With r2SCAN+rVV10, we obtain for one Na atom on a substrate-free InSe single layer with an isolated Se vacancy in the uppermost Se plane (remark: not checked against measurements) an activation energy for passing through the sheet from above, starting from the landing site of 2.04 eV and a bottom-to-top penetration barrier (E_b) from the as-landed adsorbed state of 2.30 eV.
With rev-vdW-DF2 on r2SCAN+rVV10 geometries, we obtain for lone Mn atom on a substrate-free pristine 1H-MoTe2 single layer (remark: not checked against measurements; a trap on the path costs more to leave) a trans-sheet penetration energy barrier measured from the as-landed position of 0.66 eV.
Calculations on one tungsten atom on an unsupported, defect-free monolayer of GaSe with rev-vdW-DF2 on r2SCAN+rVV10 geometries (remark: not checked against measurements; the top is a crossing of two electronic states; a trap on the path costs more to leave) yield a trans-sheet penetration energy barrier measured from the as-landed position of 0.15 eV.
Calculations on one strontium atom on a free-standing, defect-free hexagonal BN monolayer with HSE06+rVV10 on r2SCAN+rVV10 geometries (remark: not checked against measurements) yield a trans-sheet penetration energy barrier measured from the as-landed position of 9.73 eV.
With rev-vdW-DF2 on r2SCAN+rVV10 geometries, we obtain for one Rh atom on free-standing monolayer 1H-MoS2 with a vacancy of one Mo and three of its S neighbours (cut from the upper face) (remark: not checked against measurements; the top is a crossing of two electronic states; assumes that the spin changes freely; leaving the opening costs more) an activation energy for passing through the sheet from above, starting from the landing site of 0.12 eV and a bottom-to-top penetration barrier (E_b) from the as-landed adsorbed state of 0.02 eV.
With HSE06+rVV10 on r2SCAN+rVV10 geometries, we obtain for lone Ta atom on a substrate-free pristine 1H-MoSe2 single layer (remark: not checked against measurements; the top is a crossing of two electronic states; a trap on the path costs more to leave; the highest hop lies on one face, not in the crossing) a trans-sheet penetration energy barrier measured from the as-landed position of 0.33 eV.
Calculations on one W atom on free-standing pristine monolayer h-BN, at 6% biaxial tension with HSE06+rVV10 on r2SCAN+rVV10 geometries (remark: not checked against measurements; assumes that the spin changes freely) yield a trans-sheet penetration energy barrier measured from the as-landed position of 1.96 eV.
Calculations on an Pt adatom on a free-standing 1H-MoS2 monolayer with a single top-side S vacancy, biaxially stretched by 6% with HSE06+rVV10 on r2SCAN+rVV10 geometries (remark: not checked against measurements; this method shows no barrier at that structure) yield a bottom-to-top penetration barrier (E_b) from the as-landed adsorbed state of -0.06 eV.